DFT results

[HSE06] LiNd2IrO6 [P21/c] (remark: 4f moments left out): sizes of the largest moments within atomic spheres (Ir) = 0.89 μB, sizes of the largest moments within atomic spheres (O) = 0.18 μB
[r²SCAN + spin-orbit coupling] Ag3 F6 Rh1 [Fmmm, orthorhombic]: valence spin splitting = 0.00 meV, valence spin splitting coefficient α = 0.00 eV Å, conduction spin splitting = 0.00 meV, conduction spin splitting coefficient α = 0.00 eV Å
[r²SCAN] Cr2 O1 Se1 [P2_1/m, monoclinic]: elastic constant (C11) = 181 GPa, elastic constant (C12) = 46.0 GPa, elastic constant (C13) = 78.7 GPa, elastic constant (C22) = 121 GPa, elastic constant (C23) = 63.0 GPa, elastic constant (C33) = 185 GPa
[r²SCAN] Rh2 Sb2 Ti1 Zr1 [Pm, monoclinic]: energy above hull = 12 meV/atom, cohesive energy = 5.42 eV/atom, density = 8.18 g/cm³, formation energy with spin-orbit coupling = -1.024 eV/atom
[r²SCAN] La2RhZn16 [R3m]: bulk modulus = 90 GPa
[r²SCAN] KNaRuF6 [P-31c]: electrons per atom (filled shells, K 3p) = 6.0, band centre from the valence band top (filled shells, K 3p) = -12.19 eV, electrons per atom (filled shells, Ru 4d) = 5.6, band centre from the valence band top (filled shells, Ru 4d) = -4.14 eV, electrons per atom (filled shells, F 2p) = 5.6, band centre from the valence band top (filled shells, F 2p) = -4.76 eV
[r²SCAN+rVV10] Ir2 Se5 Sn1 [P2/m, monoclinic]: formation energy = -0.46 eV per atom
[r²SCAN] Ni1 Y4 Zn3 [P4/mmm, tetragonal]: permittivity at 633 nm (ε1) = 0.51, permittivity at 633 nm (ε2) = 14